First-principles data

| compound | symmetry | system | functional | remark | work-function shift Δφ with respect to the clean surface [eV] |
|---|---|---|---|---|---|
| Ir | Fm3̄m | molybdenum impurity atom on the (111) facet, Mo dopant occupying a surface Ir lattice site at the step foot, one dopant per 8.1 Å step length, non-reconstructed (332) vicinal slab, 12.5 Å terraces, close-packed B-step with a triangular microfacet | GGA-PBEsol | converged only to about 0.04 eV | 0.08 |